compound & space group & system & theory & result \\
\hline
InGaAl2N4 & Cm & uniaxial [010] strain of +1.2% & DFT-PBEsol & longest distance from Ga to its first shell of neighbours 2.005 Å; mean transverse strain -0.315 % \\
ZnGaAlO4 & Imma & (001) in-plane biaxial strain of +1.2% & DFT-PBEsol & longest distance from Ga to its first shell of neighbours 1.995 Å; strain normal to the (001) plane -1.342 % \\
Ga3Al3N5As & Cm & (010) in-plane biaxial strain of -1% & DFT-PBE & longest distance from Ga to its first shell of neighbours 2.044 Å; strain normal to the (010) plane 0.776 % \\
Cd4CuGaO6 & P2/m & at 3 GPa & DFT-PBEsol & longest distance from Ga to its first shell of neighbours 1.929 Å; change in volume -2.807 % \\
Ti3Ni3Ga2B & Amm2 & (001) in-plane biaxial strain of -1% & DFT-PBEsol & longest distance from Ga to its first shell of neighbours 2.954 Å; strain normal to the (001) plane 0.970 % \\
InGa3Al2N6 & Cm & (001) in-plane biaxial strain of -2% & DFT-PBE & longest distance from Ga to its first shell of neighbours 2.008 Å; strain normal to the (001) plane 1.489 % \\
Ga3AlO6 & Cm & at 9 GPa & DFT-PBEsol & longest distance from Ga to its first shell of neighbours 2.028 Å; change in volume -4.666 % \\
CrGaF5 & Immm & (010) in-plane biaxial strain of +4.5% & DFT-PBEsol & longest distance from Ga to its first shell of neighbours 1.990 Å; strain normal to the (010) plane -2.235 % \\
GaB3N2As2 & Pmm2 & at 8 GPa & rev-vdW-DF2 & longest distance from Ga to its first shell of neighbours 1.803 Å; change in volume -12.43 % \\
Ga2AlSb3 & Imm2 & at 3 GPa & DFT-PBE & longest distance from Ga to its first shell of neighbours 2.642 Å; change in volume -5.475 % \\
InGaAlP3 & Imm2 & +1% biaxial strain in the (001) plane & DFT-PBEsol & longest distance from Ga to its first shell of neighbours 2.392 Å; strain normal to the (001) plane -1.033 % \\
Ga5AlAs6 & Cm & (001) in-plane biaxial strain of -0.5% & DFT-r2SCAN & longest distance from Ga to its first shell of neighbours 2.458 Å; strain normal to the (001) plane 0.342 % \\
GaB5N4P2 & Cm & at 2 GPa & PBE+D3(BJ) & longest distance from Ga to its first shell of neighbours 1.906 Å; change in volume -7.707 % \\
CrB-type NdGa & - & (010) in-plane biaxial strain of +1% & DFT-PBE & longest distance from Ga to its first shell of neighbours 2.644 Å; strain normal to the (010) plane -0.860 % \\
In2GaAlAs4 & Pm & (001) in-plane biaxial strain of +2% & DFT-PBE & longest distance from Ga to its first shell of neighbours 2.585 Å; strain normal to the (001) plane -1.285 % \\
Hf2Au3Ga3 & Amm2 & -0.8% uniaxial strain along [001] & DFT-PBEsol & longest distance from Ga to its first shell of neighbours 3.154 Å; mean transverse strain 0.314 % \\